Simulation summary

crystal & system & theory & remark & core-level Cl 2p3/2 binding energy (from the vacuum level of the adsorbate-free surface, calibrated to one measured line) [eV] \\
\hline
hydroxylated α-cristobalite SiO$_{2}$(101) (single silanols, 4.9 OH/nm²) & Cl atom (in CHCl3MoO2; bonded to Mo; Cl-Mo 2.29 Å; one of 2 alike) of the adsorbed product of the step O-MoCl4* + HCOOH → O-MoCl3(O2CH)* + HCl (earlier: MoCl5 binds at O-H and loses Cl as HCl), coverage 0.61 × 10¹⁴ cm⁻² & PBEsol ΔSCF on r2SCAN+rVV10 geometries & its lab check passed, but had no case like this; the product may have lower forms & 204.84 \\